First-principles data

* MgGa2Te4 (I-42m): r²SCAN total (electronic + ionic) dielectric constant 10.6
* α-bismuth oxide: r²SCAN+rVV10 total (electronic + ionic) dielectric constant 32.6 [experimental value: static permittivity 18.2 (298 K, at 2 MHz)]
* potassium calcium carbonate fluoride (P-6m2): r²SCAN total (electronic + ionic) dielectric constant 7.4
* NaSrP (P-62m): r²SCAN+rVV10 total (electronic + ionic) dielectric constant 15.3
* CsClF4 (I4/mcm): HSE06 total (electronic + ionic) dielectric constant 7.8
* Be2VO3F3 (C2): LDA total (electronic + ionic) dielectric constant 5.2
* Li2ZrTe3 (C2/m): r²SCAN total (electronic + ionic) dielectric constant 35.0
* Y2SiO4(CO3) (P-1): r²SCAN total (electronic + ionic) dielectric constant 10.9
* LiBeP (P4/nmm): HSE06 total (electronic + ionic) dielectric constant 14.3
* CsNbMoO6 (Ima2): r²SCAN total (electronic + ionic) dielectric constant 43.7
* tetragonal BiOBr (P4/nmm): r²SCAN+rVV10 total (electronic + ionic) dielectric constant 44.1
* Li3LuF6 (R3): r²SCAN+rVV10 total (electronic + ionic) dielectric constant 8.3